Zr3PtAl3Si2 (space group P-62m); DFT (PBEsol); density of states within about 0.2 eV of the Fermi level 0.820 states/eV per atom; shear modulus (Hill average) 51.99 GPa; Young's modulus (Hill average) 138.8 GPa; elastic constant C11 177.0 GPa; elastic constant C12 98.89 GPa; elastic constant C13 130.7 GPa
Hf2TaSe4Te2 (space group P3m1), -0.5% [1-100] uniaxial strain; HSE06+D3(BJ); computed band gap 0.00 eV